Simulation summary

When the Ta_Hf–Y_Hf pair in monoclinic hafnium dioxide (P2_1/c) (charge 0, atom: O with 1 Ta at 1.91 Å, 1 Hf at 2.16 Å and 1 Y at 2.22 Å, 1.9 Å from the defect) is calculated with r²SCAN, the Bader charge of O (ground state) is -1.24 e and the change in the Bader charge of O (from the perfect crystal) is 0.05 e.
When an N atom (in C6H18N3Ta; bonded to 2 C and Ta; one of 3 alike) of the adsorbed product of the step O-H* + O-Ta(NMe2)4* → (O)2Ta(NMe2)3* + HNMe2 (earlier: Ta(NMe2)5 binds at O-H and loses NMe2 as HNMe2) on amorphous SiO2 bearing 4.1 OH groups per square nanometer (adsorbed at a surface density of 0.69 × 10¹⁴ per cm²) is calculated with r²SCAN ΔSCF on r²SCAN+rVV10 geometries (remark: not checked against measurements; one small patch, and a learned potential made the glass; the surface is metastable, as it has a lower form; the product may have lower forms), the core-level N 1s binding-energy shift (relative to N bonded to 2 C and Ta in gaseous Ta(NMe2)5, a mean over 5 such atoms) is 0.85 eV, the initial-state part of the N 1s shift (relative to N bonded to 2 C and Ta in gaseous Ta(NMe2)5, a mean over 5 such atoms) is 1.38 eV and the final-state (screening) part of the N 1s shift (relative to N bonded to 2 C and Ta in gaseous Ta(NMe2)5, a mean over 5 such atoms) is -0.53 eV.